DFT results

Within r2SCAN+rVV10, the reaction benzotriazole → C6H4N3* + H* (by N-H scission, opening one of the surface's Si-N bonds) on amorphous Si₃N₄ film surface with NH₂ and NH site densities of 4.3 and 4.3 nm⁻², respectively (1.16 nm² cell) (remark: its edge-sharing tetrahedra may be unusually reactive; one patch of a glass that a learned potential made; the slab has a lower form) is found to have a length of the new H-N bond in the product of 1.01 angstrom and a length of the new N-Si bond in the product of 1.84 angstrom.
Within r2SCAN+rVV10, the reaction Hthd → thd* + H* (by O-H scission, with the H going to the surface's N; Hthd = 2,2,6,6-tetramethyl-3,5-heptanedione (enol)) on bare TiN(100) slab (1.78 nm² cell) is found to have a length of the new H-N bond in the product of 1.03 angstrom.
Within r2SCAN+rVV10, the reaction H2(g) → H* + H* (dissociative adsorption; H goes to the N rest atom and H to the Ga adatom) at an adatom and the nearest rest atom (bare Ga and bare N) on GaN(000-1)-(2×2)-Ga_ad, clean surface (1.05 nm² cell) is found to have a H-N bond length of the newly formed bond in the product of 1.02 angstrom and a H-Ga bond length of the newly formed bond in the product of 1.53 angstrom.